Computed values

Crystal, Space group, Method, Result
Pb3SnS3Se, "Cm, monoclinic", r2SCAN, ω_max(Γ) of the simulation cell 217.3 cm^-1
Rb2K2Cs4Se3S, "Fmm2, orthorhombic", r2SCAN, ω_max(Γ) of the simulation cell 150.1 cm^-1; Cs2KRbS2–Cs2KRbSe2 mixing energy (P-4m2 endmembers as reference) 1.520 meV atom⁻¹
SnZn2Se3S, "Cm, monoclinic", HSE06, ω_max(Γ) of the simulation cell 335.8 cm^-1; Zn2SnSe4–Zn2SnS4 mixing energy (I-42m endmembers as reference) 2.902 meV atom⁻¹
TePCl, "P3m1, trigonal", rVV10, ω_max(Γ) of the simulation cell 325.1 cm^-1